When amorphous SiO2/predominantly crystalline HfO2 with an oxide layer of rubidium at 10.9×10¹⁴ cations/cm² is calculated with r2SCAN meta-GGA (remark: a learned potential made the glass; this method failed its lab check), the change in threshold voltage is -2.973 V, the thickness gain is 4.293 Å and the per-cation energy referenced to the corresponding crystalline oxide is -1.456 eV. When amorphous Ge0.7Al0.3O1.85 on GaN is calculated with r2SCAN with hybrid band edges (remark: a learned potential made the glass), the ΔEv (hole barrier) is 1.986 eV.